InSiP3 (space group Pnma), at 300 K / DFT-r2SCAN / median free path (heat carriers) 25 nm / median speed (heat carriers) 3.0 km/s / median lifetime (heat carriers) 10 ps
Ru2Gd5O12 (space group No. 12), 600 K / DFT-r2SCAN / median free path (heat carriers) 31 nm / median speed (heat carriers) 2.8 km/s / median lifetime (heat carriers) 8.9 ps
ZnAl2Te2Se2 (space group C2), at 300 K / r2SCAN+rVV10 / median free path (heat carriers) 95 nm / median speed (heat carriers) 2.1 km/s / median lifetime (heat carriers) 41 ps
Cu2Na2TeO6 (space group No. 12), 300 K / DFT-r2SCAN / median free path (heat carriers) 32 nm / median speed (heat carriers) 3.1 km/s / median lifetime (heat carriers) 8.2 ps
NbO5As (space group No. 85), 600 K / DFT-r2SCAN / median free path (heat carriers) 14 nm / median speed (heat carriers) 3.1 km/s / median lifetime (heat carriers) 4.5 ps
SnCrGaO6 (space group No. 102), 300 K / r2SCAN+U / median free path (heat carriers) 14 nm / median speed (heat carriers) 3.7 km/s / median lifetime (heat carriers) 3.7 ps
AlGeTe3 (space group No. 162), 300 K / r2SCAN+rVV10 / median free path (heat carriers) 44 nm / median speed (heat carriers) 2.0 km/s / median lifetime (heat carriers) 20 ps
PbSeO4 (space group P21/c), at 300 K / DFT-r2SCAN / median free path (heat carriers) 6.4 nm / median speed (heat carriers) 1.5 km/s / median lifetime (heat carriers) 3.6 ps
FeMnS2 (space group No. 115), 300 K / r2SCAN+rVV10 / median free path (heat carriers) 51 nm / median speed (heat carriers) 2.8 km/s / median lifetime (heat carriers) 20 ps
SrB2S4 (space group No. 66), 600 K / DFT-r2SCAN / median free path (heat carriers) 9.5 nm / median speed (heat carriers) 3.4 km/s / median lifetime (heat carriers) 2.5 ps
HZO (space group No. 2), 300 K / DFT-r2SCAN / median free path (heat carriers) 36 nm / median speed (heat carriers) 3.2 km/s / median lifetime (heat carriers) 11 ps
chalcopyrite lithium indium telluride, 300 K / r2SCAN+rVV10 / median free path (heat carriers) 110 nm / median speed (heat carriers) 1.4 km/s / median lifetime (heat carriers) 76 ps